First-principles data

Compound; Space group; Case; Functional; Remark; Result
tetragonal HfV2WO10; P4; Nb on the vanadium site, on 1 of 4 sublattice sites; LDA; -; "computed maximum gap around the Fermi energy 1.077 eV; computed E_LUMO − E_HOMO 1.077 eV"
SrAuAg2; R3m; (11-20) surface, 7.0 Å film; MS0; -; computed bandgap 0.0 eV
orthorhombic TaAlB; Cmcm; -; LDA; doubtful: it includes the strain energy of another functional's geometry; formation energy -0.5 eV/atom
PtNi2Si4; R-3m; (11-20) surface, 5.5 Å film; HSE06; -; computed bandgap 0.0 eV
tetragonal MgCdHgTe3; P-4m2; neutral Mg-on-Hg antisite defect (site 2 of 2), 24-site supercell; DD-RSH-CAM; -; "computed maximum gap around the Fermi energy 1.632 eV; computed E_LUMO − E_HOMO 1.632 eV"
orthorhombic Hf3Co; Cmcm; Rh on the Co site, 25% Rh-doped; r²SCAN+rVV10; -; DOS within ~0.4 eV of EF 1.083 states/eV per atom
NiPSe3; C2/m; -; PET-OMat-S (machine-learned potential); "not the ground state; doubtful: it includes the strain energy of another functional's geometry"; formation energy -0.1 eV/atom
Rh2Ni; Pmmn; (001) surface, 15.5 Å film; r²SCAN+rVV10; -; net spin moment 0.7 μ_B/atom
orthorhombic CsRbNiCl5; Imm2; -; WC; doubtful: it includes the strain energy of another functional's geometry; formation energy -1.3 eV/atom
tetragonal Cr8N; P42/mnm; -; PBEsol+DMFT; -; "maximum long-time d-shell magnetic moment in the paramagnetic phase 0.382 μB; largest instantaneous d-shell magnetic moment 2.043 μB"
orthorhombic MgLa4Zn3; Pmmm; Hf on the La site (next to 6 La, 2 Mg and 6 Zn), on 1 of 16 sublattice sites; HSE06; -; energy of substitution 1.1 eV
trigonal NbCoTe2; P3m1; -; rVV10; -; "computed maximum gap around the Fermi energy 0.476 eV; computed E_LUMO − E_HOMO 0.476 eV"
triclinic BaIrPtS5O; P1; -; SevenNet-0 (machine-learned potential); -; B0 51 GPa
orthorhombic NbCoCu; Amm2; -; BEEF-vdW; -; "DOS within ~0.4 eV of EF 1.280 states/eV per atom; spin polarisation of the electronic states near the Fermi level -7.78 %; highest spin magnetic moment among all atomic sites 1.100 μB"
hexagonal CaZnIn; P-62m; -; vdW-DF2; -; DOS within ~0.2 eV of EF 0.634 states/eV per atom
rhombohedral Ni6ZnAl8; R-3; Cu on the Al site (11-fold site), on 1 of 16 sublattice sites; MACE-MPA-0 (machine-learned potential); -; energy of substitution 1.3 eV